Calculated properties

PBE0-D3(BJ)/SMD//B3LYP-D4 run on the aqueous oxidation of the Ge-Ge bond of Ge(OH)F2-GeH3 (a cluster model of germanium) by peracetic acid, 3 further explicit waters, etchant at 1 mol/L, a second alternative to the lowest path found, multistep oxidation (remark: this method missed its lab check; rough, as a constrained structure stands in for a saddle; ωB97M-V's barriers for Ge and SiGe are far above those from measured etch rates) finished: overall free-energy barrier ΔG‡ (25 °C, largest climb from the reactants or any earlier minimum) = 92.7 kJ/mol
r2SCAN+rVV10//rev-vdW-DF2 run on surface reaction Si3H8* → SiH3SiHSiH3* + H* on silicon-terminated TaSi2(10-12) precovered with 3.9 N(CH3)2/nm², 1.53 nm² cell (remark: the same calculation in rev-vdW-DF2 missed its lab check on clean surfaces' barriers; the saddle has no imaginary mode on a rigid slab; the layer rearranges into a higher form than its reference, and a lower one may exist; the saddle is mainly another motion than the bond's breaking) finished: Ea,app (from the gas-phase reactant) = 0.28 eV
HISS run on (V_O + H) near the interface of amorphous SiO2 with overlying orthorhombic Hf0.5Zr0.5O2(100), 3.0 Å into the orthorhombic Hf0.5Zr0.5O2 from interface 1 (remark: one site in one model; a nearby site is lower; a lower state of another sort isn't counted; the passivant doesn't stay bonded at the defect; its depth differs with its charge; not checked against measurements) finished: binding energy (positive if bound) relative to a free H atom (Fermi level at the VBM of orthorhombic Hf0.5Zr0.5O2) = 6.04 eV, binding energy (positive if bound) relative to a free H atom (Fermi level at mid-gap of orthorhombic Hf0.5Zr0.5O2) = 2.82 eV
LAK on r2SCAN geometries run on amorphous oxide with a metal composition of In:Ga:Zn = 5:1:3, O atom (bonded to 3 In and 1 Zn; 2.70 Å from the defect) at an O vacancy holding two H (charge 0; as two H on metals; the missing O was bonded to 2 In, 1 Ga and 1 Zn; nearest metals Zn at 2.1 Å, Ga at 2.1 Å, In at 2.2 Å, In at 2.3 Å and In at 3.4 Å) (remark: such values missed their lab check; a learned potential made the glass) finished: ¹⁷O NMR quadrupolar coupling parameter C_Q = -3.72 MHz
RPBE//rev-vdW-DF2 run on loss of one H atom from adsorbed CH3CH2I to the Mo(110) surface, leaving CH3CHI* and H*, at an iodine precoverage of 5.3 atoms per nm², 1.12 nm² cell (remark: the barrier may be too high, as the path starts above the reactants' lowest state; the layer rearranges into a higher form than its reference, and a lower one may exist) finished: Ea,app (from the gas-phase reactant) = 2.03 eV
TASK run on H interstitial in the interfacial region of amorphous Al2O3 on the (-201) surface of β-Ga2O3, 5.0 Å into the β-Ga2O3 from interface 2, bonded to 1 O at charge +1, bonded to 2 Ga at charge -1 (remark: one site in one model; the same calculation in HSE06 missed its lab check) finished: (+1/-1) charge transition level above the VBM of β-Ga2O3 = 3.71 eV
transition-state theory on PBEsol run on isolated Cr adatom at the B-type step (triangular microfacet) on Pd(111) (remark: the same calculation in r2SCAN+rVV10 missed its lab check on barriers; the adatom is metastable, as it's lower once it enters or rearranges the surface; only a scale, as the barrier is under 3 kT) finished: on-terrace surface-diffusion hopping rate per path at 100 °C = 1.8e+11 s⁻¹, on-terrace surface-diffusion hopping rate per path at 250 °C = 3.7e+11 s⁻¹, on-terrace surface-diffusion hopping rate per path at 400 °C = 5.6e+11 s⁻¹
RPBE run on Mg substituting for Si at the coincidence interface of tetragonal WSi2(110) with Ti-terminated TiN(111), one solute atom per 0.71 nm², matched at 4:9 surface cells, rotated by 0.2°, TiN strained by 1.2% and 0.4% (remark: the same calculation in r2SCAN missed its lab check; an idealized interface, with no sites tried inside the TiN; the conductor would break within itself first) finished: ΔW_sep per solute atom (Rice-Wang), solute on the TiN fracture surface, negative for embrittlement = -0.26 eV
PBE0-D3(BJ)//ωB97X-D3(BJ) run on the gas-phase protolysis NbCl5 + CH3CH2OH → Nb(CH3CH2O)Cl4 + HCl (remark: the same calculation in ωB97M-V missed its lab check on activation energies) finished: enthalpic barrier at 298 K from infinitely separated reactants along the singlet reaction path = -11.8 kJ/mol
HSE06 on r2SCAN geometries run on amorphous In-Ga-Zn oxide (In:Ga:Zn = 3:2:1), O atom (bonded to 1 In, 1 Ga and 1 Zn at 1.84 to 2.09 Å), defect-free, quenched sample 4 (remark: such values missed their lab check; a learned potential made the glass; the sign means little, as η is near 1) finished: ¹⁷O NMR quadrupolar coupling parameter C_Q = 5.43 MHz
HSE run on zinc-blende ZnTe, point defect Sn_Zn, in its lowest form at each charge (remark: not checked against measurements) finished: diagonal component of the isotropic elastic dipole tensor, P11 = P22 = P33 (charge state 0, positive for lattice expansion) = 8.5 eV
LAK on r2SCAN geometries run on amorphous Ga2O3, metal with the most spin at an O vacancy holding one H (charge 0; with one electron trapped on metals) (remark: not checked against measurements; a learned potential made the glass; the isotropic part lacks core polarization; such forms are almost never the stable ones; some sites may ionize in a larger cell) finished: isotropic ⁶⁹Ga hyperfine coupling, mean over 33 sites where that is Ga = 3026 MHz, isotropic ⁶⁹Ga hyperfine coupling, lowest of 33 sites where that is Ga = 1002 MHz, max. A_iso(⁶⁹Ga) of 33 sites where that is Ga = 5198 MHz, A_iso of ⁶⁹Ga, 1σ scatter over 33 sites where that is Ga = 1223 MHz, isotropic ⁶⁹Ga hyperfine coupling (mean over the 18 sites where it's bonded to 3 O) = 3160 MHz
GGA-PBEsol run on hydroxylated α-Al2O3(1-102) surface with 4.1 terminal and 4.1 bridging OH groups per nm², band of the O-H stretch of hydrogen-bonded OH bonded to three Al (the higher in wavenumber of 2 such; one mode per cell) at the reacting site after the step O-H* + HfCl4 → O-HfCl3* + HCl, 1.2 nm² cell (remark: not checked against measurements; the product may have lower forms) finished: infrared band strength per cell for out-of-plane polarisation = 120 km/mol
optB86b-vdW on r2SCAN geometries run on W in Pm-3n, No. 223, point defect Cd_W, the lowest of the inequivalent sites (remark: not checked against measurements) finished: solution energy of Cd relative to bulk Cd = 2.24 eV
r²SCAN run on quartz (SiO2) in P3_221, No. 154, Zr_Si-S_O, net spin 1 μB at charge -1 and 0 μB at charge -2 (remark: it has rearranged away from the named sites; one vibration describes it poorly; from an extrapolated curve; such values missed their lab check) finished: Huang–Rhys S of the final charge state -2 after a vertical transition at the geometry of charge state -1 = 75
binary-encounter-Bethe (BEB) theory on G0W0 levels//ωB97X-D3(BJ) run on gaseous IrBr(CO)2, name: bromodicarbonyliridium (remark: not checked against measurements) finished: electron-impact ionization rate constant (Maxwellian EEDF, Te = 2 eV) = 5.1e-16 m³/s, electron-impact ionization rate constant (Maxwellian EEDF, Te = 3 eV) = 3.9e-15 m³/s, electron-impact ionization rate constant (Maxwellian EEDF, Te = 5 eV) = 2.3e-14 m³/s, electron-impact ionization rate constant (Maxwellian EEDF, Te = 10 eV) = 1.1e-13 m³/s